DFT results

Crystal & Symmetry & System & Method & Remark & Result & observed \\
\hline
Lu2Ti4Ga3N3 & Cmcm, no. 63 & partner: Cu(111) & r²SCAN+rVV10 & - & work of adhesion to Cu(111) by r2SCAN+rVV10 3.74 J/m²; wetting ratio with Cu(111) by r2SCAN+rVV10 1.01 & - \\
Fm-3m Ag(111) on P63mc Ru7B3(0001) & - & - & r²SCAN+rVV10 & - & work of separation 3.08 J/m²; shortest distance across 2.67 Å; contact potential -0.0863 eV & - \\
Pnna BiNbO4(110) on P63/mmc BN(0001) & - & - & r²SCAN+rVV10 with HSE06 band edges & - & valence offset (film less substrate) -0.841 eV; conduction offset (film less substrate) -2.22 eV & - \\
P-3m1 CaO2H2(0001) on P-3m1 ZrS2(0001) & - & - & r²SCAN+rVV10 with HSE06 band edges & - & valence offset (film less substrate) 0.482 eV; conduction offset (film less substrate) 4.95 eV & - \\
Fm-3m TaC(100) on F-43m ZnS(110) & - & - & r²SCAN+rVV10 with HSE06 band edges & this method failed a lab check: a barrier's change between two metals on one substrate & electron barrier 1.41 eV; hole barrier 1.99 eV & - \\
Sc on Si(110) & - & - & r²SCAN with HSE06 band edges & - & electron barrier 0.361 eV; hole barrier 0.757 eV & Sc on Si: Schottky barrier for electrons = 0.3 eV (lightly doped n-type, diode saturation current); Sc on Si (amorphous, a-Si:H): Schottky barrier for holes = 0.97 eV (film, hydrogenated amorphous Si, p-type, no intentional insulating layer, dark I-V) \\
Pb in Cu at 600 K & - & - & r2SCAN meta-GGA & - & free energy of segregation to grain boundaries -0.881 eV; segregation energy at the deepest site -1.33 eV; volume added per dissolved atom 14.3 Å³ & - \\
Sc3MgO & Pm-3m, no. 221 & - & r2SCAN meta-GGA & - & volume 18.0 Å³/atom & - \\
P-31m SrSb2O6(10-12) on Fd-3m Si(100) & - & - & r²SCAN+rVV10 & - & work of separation 2.34 J/m²; shortest distance across 1.64 Å; interface dipole -0.211 eV & - \\
P42/mnm IrO2(100) on F-43m ZnS(110) & - & - & r²SCAN+rVV10 with HSE06 band edges & this method failed a lab check: a barrier's change between two metals on one substrate & electron barrier 1.96 eV; hole barrier 1.44 eV & - \\
Nb5Si3 in contact with Si(001) & - & - & r²SCAN with HSE06 band edges & - & electron barrier 0.421 eV; hole barrier 0.698 eV & - \\
P-3m1 CaO2H2(0001) on P-3m1 MgO2H2(0001) & - & - & r²SCAN+rVV10 with HSE06 band edges & - & valence offset (film less substrate) -0.129 eV; conduction offset (film less substrate) -0.529 eV & - \\
InGaAs (In fraction 0.9375)/AlAsSb (Sb fraction 0.75) heterojunction (substrate: In0.875Al0.125As(110)) & - & - & HSE06 with spin–orbit coupling & - & electron barrier from the first layer into the second 1.21 eV; hole barrier from the first layer into the second -0.0734 eV; computed first layer's gap 0.333 eV; computed second layer's gap 1.47 eV & - \\
tetragonal GeO2(100)/FeSi(100) heterointerface & - & - & r²SCAN+rVV10 with HSE06 band edges & - & valence offset (film less substrate) -2.81 eV; conduction offset (film less substrate) -0.514 eV & - \\
AgNbO3/CaSn0.5Ge0.5O3 heterojunction (substrate: SrTiO3(001)) & - & - & a dielectric-dependent hybrid with spin–orbit coupling & this method failed a lab check: barrier for electrons & electron barrier from the first layer into the second 1.02 eV & - \\
P63/mmc PtSn(10-10) on Fm-3m MgO(100) & - & - & r²SCAN+rVV10 with HSE06 band edges & this method failed a lab check: a barrier's change between two metals on one substrate & electron barrier 3.49 eV; hole barrier 3.20 eV & - \\
P6/mmm BaAg5(0001) on Fm-3m CaF2(111) & - & - & r²SCAN+rVV10 & - & shortest distance across 2.65 Å; interface dipole 0.570 eV & - \\
Fd-3m NdMg2(111) on P-3m1 CaMg2N2(0001) & - & - & r²SCAN+rVV10 with HSE06 band edges & this method failed a lab check: a barrier's change between two metals on one substrate; 4f levels left out & electron barrier 1.68 eV; hole barrier 1.62 eV & - \\
In0.1875Ga0.8125As0.6875Sb0.3125/GaAs0.5Sb0.5 on InP(001) & - & - & HSE06 with spin–orbit coupling & - & electron barrier from the first layer into the second 0.254 eV; hole barrier from the first layer into the second -0.0822 eV; computed first layer's gap 0.569 eV; computed second layer's gap 0.741 eV & - \\
Pt3Ge2 & Cmcm, no. 63 & - & r2SCAN meta-GGA & - & computed band gap 0.00 eV & - \\
Pt(111)/NbB2(10-11) interface & - & - & r²SCAN+rVV10 & - & work of separation 3.78 J/m²; shortest distance across 2.08 Å; contact potential 1.45 eV & - \\
K2Te(111)/MgBe2N2(0001) interface & - & - & r²SCAN+rVV10 & - & work of separation 0.290 J/m²; shortest distance across 3.08 Å; interface dipole -0.876 eV & - \\
Ta6AlC6O2 & P-4m2 & - & r2SCAN meta-GGA & - & formation energy -1.17 eV/atom & - \\
NiGe(001) deposited on rhombohedral Ga2O3(01-12) & - & - & r²SCAN+rVV10 with HSE06 band edges & this method failed a lab check: a barrier's change between two metals on one substrate & electron barrier 1.24 eV; hole barrier 3.40 eV & - \\
Mg3Zn3In2N2S6(010) & Pca21, no. 29 & - & r2SCAN meta-GGA & - & surface energy 0.49 J/m2 & - \\
Ti2GaC(0001) deposited on AlGaN2(010) [wurtzite (10-10)] & - & - & r²SCAN+rVV10 with HSE06 band edges & this method failed a lab check: a barrier's change between two metals on one substrate & electron barrier 1.60 eV; hole barrier 2.79 eV & - \\
bilayer with MoS2 on top of PtTe2 & - & - & r²SCAN+rVV10 with HSE06 band edges & - & electron barrier from the lower sheet into the upper -0.178 eV & - \\
Al2Si8C9O & P21, no. 4 & partner: Ag(111) & r²SCAN+rVV10 & - & work of adhesion to Ag(111) by r2SCAN+rVV10 1.74 J/m²; wetting ratio with Ag(111) by r2SCAN+rVV10 0.74; energy of the interface with Ag(111) by r2SCAN+rVV10 1.92 J/m² & - \\
Hf3Sr on amorphous HfO2 & - & - & r²SCAN with HSE06 band edges & a learned potential made the glass; doubtful & hole barrier 4.60 eV & - \\
Pt5Se4(001)/MnAl(201) interface & - & - & r²SCAN+rVV10 & - & work of separation 2.14 J/m²; shortest distance across 2.40 Å; contact potential 1.22 eV & - \\
ScSi in contact with AlSb(001) & - & - & r2SCAN meta-GGA & - & interface energy 0.206 J/m² & - \\
CdSTe (Te fraction 0.4375)/CdMgSe (Cd fraction 0.75) heterojunction (substrate: ZnTe(001)) & - & - & HSE06 with spin–orbit coupling & - & electron barrier from the first layer into the second 0.0263 eV; hole barrier from the first layer into the second 0.524 eV; computed first layer's gap 1.29 eV; computed second layer's gap 1.84 eV & - \\